Simulation summary

Measurements on Al0.5In0.5P (alloy, F-43m) find a smallest direct gap of 2.61 eV (film, 6e+17 carriers per cm³, p-type cladding layer in laser structure, photoreflectance). InAlP2 in P3m1 (-3% biaxial strain in the (0001) plane) was studied in GW (G0W0@PBE), where its computed VBM–CBM gap equals 1.84 eV.
Experimentally, LiF (Fm-3m) at ambient pressure has a band gap of 13.7 eV (single crystal, optical absorption). Within PBE+D3, lithium fluoride (LiF) (at 3 GPa) is found to have a computed VBM–CBM gap of 9.40 eV.
CdZn2Se2Te in P3m1 was studied in DFT (PBE), where its computed VBM–CBM gap equals 0.50 eV.
Within DFT (PBEsol), HgO2Sr in R-3m (-0.75% biaxial strain in the (0001) plane) is found to have a computed VBM–CBM gap of 2.45 eV.
Experiment gives unstrained ZnO (P63mc) a band gap of 3.2 eV (300 K). Within DFT (PBE), zinc oxide (ZnO) (-1.5% biaxial strain in the (0001) plane) is found to have a computed VBM–CBM gap of 0.80 eV.
Within DFT (PBE), ZnSiN2 in R3m (+1.5% biaxial strain in the (11-20) plane) is found to have a computed VBM–CBM gap of 0.62 eV.
Within hybrid DFT (HSE06), cesium hexachloroplumbate(IV) (Cs2PbCl6) in Fm-3m is found to have a computed VBM–CBM gap of 2.54 eV.
Within PBE0@PBE, Al2N3Y in P-3m1 is found to have a computed VBM–CBM gap of 2.45 eV.